First-principles data

DFT (r2SCAN) gives monoclinic Sc4SiSb [C2/c] an electric field gradient Vzz at Si of 4.64 ×10²¹ V/m², an asymmetry parameter of the electric field gradient at Si of 0.01, an electric field gradient Vzz at Sb of 7.97 ×10²¹ V/m², an asymmetry parameter of the electric field gradient at Sb of 0.76, a magnitude of the Sb quadrupole coupling constant of 105 MHz and a Sb NQR frequency ν_NQR (highest line) of 28.8 MHz.
DFT (r2SCAN) gives monoclinic AgBi2TeO8 [C2/m] an electric field gradient Vzz at Te of -9.76 ×10²¹ V/m² and an asymmetry parameter of the electric field gradient at Te of 0.15.
DFT (r2SCAN) predicts that MgTi2Sn [P4/mmm] has an electric field gradient Vzz at Mg of -1.90 ×10²¹ V/m², an asymmetry parameter of the electric field gradient at Mg of 0.15, a magnitude of the Mg quadrupole coupling constant of 9.17 MHz, a Mg NQR frequency ν_NQR (highest line) of 2.74 MHz, an electric field gradient Vzz at Ti of -3.96 ×10²¹ V/m² and an asymmetry parameter of the electric field gradient at Ti of 0.42.
r2SCAN+rVV10 gives rhombohedral Li2TcBr6 (lithium technetium bromide) [R-3] an electric field gradient Vzz at Li of 0.00 ×10²¹ V/m², an electric field gradient Vzz at Tc of -0.21 ×10²¹ V/m², an asymmetry parameter of the electric field gradient at Tc of 0.69, a magnitude of the Tc quadrupole coupling constant of 0.659 MHz, a Tc NQR frequency ν_NQR (highest line) of 0.106 MHz and an electric field gradient Vzz at Br of 30.2 ×10²¹ V/m².
DFT (r2SCAN) gives erbium ruthenate pyrochlore an electric field gradient Vzz at Ru of -15.1 ×10²¹ V/m², an asymmetry parameter of the electric field gradient at Ru of 0.05, a magnitude of the Ru quadrupole coupling constant of 168 MHz and a Ru NQR frequency ν_NQR (highest line) of 50.3 MHz.
DFT (r2SCAN) gives tetragonal intermetallic Sr2Ir3AuGa4 [P-4m2] an electric field gradient Vzz at Sr of 2.35 ×10²¹ V/m², an asymmetry parameter of the electric field gradient at Sr of 0.69, a magnitude of the Sr quadrupole coupling constant of 17.4 MHz and a Sr NQR frequency ν_NQR (highest line) of 2.78 MHz.
DFT (r2SCAN) predicts that tetragonal La3Cu4P4F2 [I4/mmm] has an electric field gradient Vzz at Cu of -0.58 ×10²¹ V/m², an asymmetry parameter of the electric field gradient at Cu of 0.29, a magnitude of the Cu quadrupole coupling constant of 3.08 MHz, a Cu NQR frequency ν_NQR (highest line) of 1.56 MHz, an electric field gradient Vzz at F of 1.77 ×10²¹ V/m² and an asymmetry parameter of the electric field gradient at F of 0.00.
r2SCAN+rVV10 predicts that Y6Si2Te3S [C2/m] has an electric field gradient Vzz at Si of -0.19 ×10²¹ V/m², an asymmetry parameter of the electric field gradient at Si of 1, an electric field gradient Vzz at S of -0.86 ×10²¹ V/m², an asymmetry parameter of the electric field gradient at S of 0.99, a magnitude of the S quadrupole coupling constant of 1.44 MHz and a S NQR frequency ν_NQR (highest line) of 0.826 MHz.